formula; symmetry; theory; result; experimental value
orthorhombic copper metagermanate; -; r2SCAN; "density 5.03 g/cm3; formation energy ΔEcp relative to the most competing phases 32 meV per atom; atomization energy per atom 4.62 eV/atom"; density = 5.1 g/cm³ (300 K)
Ni3O6Rb; #12; r2SCAN; "density 4.30 g/cm3; formation energy ΔEcp relative to the most competing phases -29 meV per atom; atomization energy per atom 4.37 eV/atom"; -
CoCrO5P; #15; r²SCAN+U; "density 4.26 g/cm3; formation energy ΔEcp relative to the most competing phases -2 meV per atom"; -
Ta3WC4; Pm-3m; r2SCAN; "density 14.73 g/cm3; formation energy ΔEcp relative to the most competing phases 123 meV per atom; atomization energy per atom 8.22 eV/atom; total density of states (TDOS) at EF 0.35 per eV per atom"; -